Calculations on BeMo2O4 (space group Ima2) with r2SCAN+U yield a calculated smallest direct band-gap energy E_g,dir of 1.52 eV.
With HSE06 hybrid DFT, we obtain for La2Tc3O9 (space group C2/c) a calculated smallest direct band-gap energy E_g,dir of 2.67 eV, a density of 6.58 g cm⁻³ and a formation energy ΔE_cp relative to the most competing phases of 35 meV atom⁻¹.
Calculations on MoRh2Cu (space group Pmc21) with r2SCAN meta-GGA yield a density of 11.11 g cm⁻³, a formation energy ΔE_cp relative to the most competing phases of 33 meV atom⁻¹, a cohesive energy of the solid of 5.26 eV/atom and a density of states at the Fermi level of 0.55 per eV per atom.
With r2SCAN meta-GGA, we obtain for a (114) slab of Mn3Al5 (space group I4/mmm) a surface energy γ of 1.3 J m-2.
Calculations on Co7BeSi3 (space group R3m) with DFT (PBEsol) (remark: the magnetic order is undecided) yield a net spin moment of 0.4 μ_B/atom.
Calculations on Ba4Ni2O7 (space group C2/m) with r2SCAN meta-GGA yield an enthalpy of formation of -2.2 eV/atom.
With PBEsol+DMFT at 600 K with J = 0.71 eV and a fixed double counting, paramagnetic, we obtain for NbMoMnB2 (space group P4/mbm) (j: 0.71, double counting: fixed, kelvin: 600) a paramagnetic DMFT band gap of 0.0 eV, a largest dynamically screened local magnetic moment along a single axis in the paramagnetic phase (DMFT) of 1.50 μ_B and a maximum root-mean-square z component of the instantaneous local moment in DMFT of 2.38 μ_B.
With r2SCAN meta-GGA, we obtain for LaMnSi2 (space group Cmcm) a bulk modulus B_0 of 85 GPa.